DFT results

At the DFT-LDA level, KGaSe$_{2}$ in No. 15 (remark: doubtful: it relaxed to a cell whose proportions differ from the given one's by over 8%) shows a volume of 27.3 Å³/atom.
At the EAM (force field) level, CoNi$_{3}$Cu$_{2}$ in No. 156 shows a lowest optical phonon at the zone centre (negative if imaginary) of 65.87 cm⁻¹.
At the DFT (PBEsol) level, CdB$_{2}$SiO$_{6}$ in No. 148 shows a volume of 9.2 Å³/atom.
At the DFT (PBEsol) level, cubic AlAs (sheared by +3.6% between the [001] and [110] axes) shows a calculated band gap of 1.14 eV. Measurements on unstrained AlAs (zinc blende, F-43m) find a band gap of 2.15 eV (300 K, indirect).
At the DFT (r2SCAN) level, Ni$_{3}$InSn$_{2}$ in No. 191 ((0001)-plane biaxial strain: +3%) (remark: without LO-TO splitting) shows a top optical phonon of 246 cm-1.
According to DFT (PBEsol), rutile MoO$_{2}$ in No. 136 has a net moment of 0.62 μB/atom.
At the rigid-ion Morse (force field) level, Mg$_{2}$SiO$_{4}$ in No. 164 ((0001) plane strained biaxially by +3%, remaining dimensions unchanged) shows an energy relative to the unstrained cell of 12.77 meV/atom and a mean in-plane stress, positive in tension of 5.822 GPa.
According to DFT (PBEsol), CuAlSTe in No. 24 has a hole mass (harmonic mean over directions) of 0.321 m_e, a shear modulus (Hill average) of 28.78 GPa, a Young's modulus (Hill average) of 75.98 GPa, a Poisson's ratio (Hill average) of 0.320 and a longitudinal speed of sound in a polycrystal of 4.814 km/s.
According to hybrid DFT (HSE06), Sr$_{3}$OSe$_{2}$ in No. 164 has a volume of 25.7 Å³/atom.
At the vdW-DF-cx level, ordered Hf$_{0.5}$Zr$_{0.5}$PtSe$_{2}$Te$_{2}$ in No. 8 shows a density of states within about 0.4 eV of the Fermi level of 0.250 states/eV per atom.
According to r2SCAN+D3(BJ), 4H-SnS2 in P63mc (at 1.5 GPa) has a volume of 22.0 Å³/atom.
At the HSE12 level, CsKMgSe$_{2}$ in No. 119 shows an onset of strong absorption (10 per μm) of 3.760 eV, a reflectance at 589 nm of 12.55 %, a refractive index at 589 nm of 2.098, an extinction coefficient at 589 nm of 0.000, a refractive index at 193 nm of 1.858 and an extinction coefficient at 193 nm of 1.358.